crystal & space group & theory & formation energy [eV per atom] \\
\hline
ordered InP$_{0.8}$As$_{0.2}$ & I-4m2 & SevenNet-0 (machine-learned potential) & -0.22 \\